With HSE06, we obtain for vanadium (V, which isn't a vacancy) on Si's site next to interstitial C in 4H-SiC (P63mc) (4H polytype, charge 0, spin 1/2, on the quasi-cubic site of Si, about Cs symmetry, nucleus: V with 5 C at 1.87 to 2.04 Å, part of the defect and with the most spin) (remark: transition-metal guests' couplings missed their lab check; the orbital term is left out, and may be large) a Fermi contact contribution to the ⁵¹V hyperfine coupling of -63.4 MHz and a ⁵¹V anisotropic hyperfine coupling constant b (A$_{∥}$ = A$_{iso}$ + 2b) of -61.8 MHz.